Calculated properties

| compound | space group | system | method | remark | result |
|---|---|---|---|---|---|
| NaCaTlSi | F-43m | - | EV93 | doubtful | hole mass (harmonic mean over directions) 0.113 m_e |
| RbSrSb | P63/mmc, No. 194 | cell parameters taken from KSrSb | r2SCAN | - | bulk modulus 32 GPa |
| gadolinium ditelluride | P4/nmm, No. 129 | uniaxial strain ∥ [001]: +2%, transverse dimensions constant | HSE06 | - | computed band gap 0.00 eV |
| NbAu7 | Fm-3m | - | HSE06 | - | lowest optical phonon at the zone centre (negative if imaginary) 45.02 cm⁻¹ |